Computed values

Q: What does SCAN+rVV10 give for OS$_{5}$SbScZn$_{2}$ (P1) (remark: doubtful: it includes the strain energy of another functional's geometry)?
A: The mixing energy relative to ScZn$_{2}$SbO$_{6}$ and ScZn$_{2}$SbS$_{6}$ in the R3 structure is 22.34 meV/atom.